Task: estimate the r²SCAN result for LaNi3Sb2O12 [P-3].
Answer: shear modulus 66 GPa and Young's modulus 175 GPa

Q: What does r2SCAN+U give for CuMgFeTiO5 [P2_1]?
A: The shear modulus is 41 GPa and the Young's modulus is 113 GPa.

Task: estimate the r2SCAN+U result for Cu4FeTiO6 [P-1].
Answer: shear modulus 37 GPa and Young's modulus 100 GPa

Task: estimate the r²SCAN result for Cr2HfGeSe6 [Fdd2].
Answer: shear modulus 32 GPa and Young's modulus 78 GPa

Q: What does r2SCAN+U give for CaFe8In4V2O24 [P-3m1]?
A: The shear modulus is 59 GPa and the Young's modulus is 159 GPa.

Q: What does r²SCAN give for Fe4GeP3 [Pm]?
A: The shear modulus is 119 GPa and the Young's modulus is 284 GPa.

Task: estimate the r2SCAN+U result for ZnV2O4 [I4_1/a].
Answer: shear modulus 72 GPa and Young's modulus 191 GPa

Task: estimate the r²SCAN result for Sc6Ru8Ir8Si7 [Fm-3m].
Answer: shear modulus 95 GPa and Young's modulus 246 GPa

Q: What does r2SCAN+U give for V4O9(OH) [Aem2]?
A: The shear modulus is 30 GPa and the Young's modulus is 76 GPa.

Task: estimate the r²SCAN result for Bi3ZrIr4O14 [R-3m].
Answer: shear modulus 97 GPa

Task: estimate the r²SCAN result for HfCo2Be [Fm-3m].
Answer: shear modulus 67 GPa and Young's modulus 172 GPa

Task: estimate the r²SCAN result for CaIrO3-type MgGeO3.
Answer: shear modulus 76 GPa and Young's modulus 201 GPa

Task: estimate the r2SCAN+D4 result for TeS [P3121].
Answer: shear modulus 10 GPa and Young's modulus 25 GPa

Q: What does r²SCAN give for LiAlH4 [Pnc2]?
A: The shear modulus is 34 GPa and the Young's modulus is 81 GPa.

Task: estimate the r²SCAN result for pyrochlore Y2Ru2O7.
Answer: shear modulus 97 GPa and Young's modulus 251 GPa

Task: estimate the r²SCAN result for VSi2N4 [P63/mmc].
Answer: shear modulus 73 GPa and Young's modulus 178 GPa